When the complex formed by a Mg atom occupying an Al lattice site and an O atom occupying a N lattice site in wurtzite aluminum nitride (charge +1, spin 1/2, about Cs symmetry, nucleus: N with 4 Al at 1.89 to 1.90 Å, 2.92 Å from the atom with the most spin, mean of 2 alike) is calculated with PBEsol on HSE06 geometries, the isotropic ¹⁴N hyperfine coupling a is 1.30 MHz, the axial ¹⁴N hyperfine coupling b (A∥ = a + 2b) is 2.94 MHz, the quadrupole coupling eQVzz/h of ¹⁴N is 0.38 MHz and the net spin on the atom (in its Voronoi cell) is 0.056 electrons.